Simulation summary

compound  space group  case  method  remark  result
rhombohedral Ca₄PdAu₂Ag  R3̄m  (112̄0) slab, film thickness 5.0 Å  DFT-PBEsol  doubtful  workfunction 2.58 eV
rhombohedral KTlO₂  R3̄m  (112̄0) slab, film thickness 5.2 Å  DFT (LDA)  -  ionization potential (IP) 4.88 eV